Computed values

1. GeF(OH)2⁻ (aq), trig. pyramidal, 2S + 1 = 1: ωB97M-V/SMD//B3LYP-D4 with no outer waters Ge-F bond order (Wiberg) 0.51, smallest Ge–O(hydroxide) Wiberg bond index (WBI) 0.69, highest WBI among the Ge–OH bonds 0.72